Simulation summary

Al₄GaN₅ in Immm was studied in optB88-vdW, where its calculated energy gap equals 3.10 eV.

Within r²SCAN+SOC, Nb2W3Mo4 in P-3m1 (+1% biaxial strain in the (0001) plane) is found to have a near-Fermi-level density of states (DOS, window half-width ≈ 0.2 eV) of 0.438 states/eV per atom.

HfSnO₄ in Pnc2 was studied in DD-RSH-CAM, where its calculated energy gap equals 6.13 eV.

Within DFT-PBEsol, TiAuIn in F-43m is found to have a bulk modulus B0 of 120 GPa.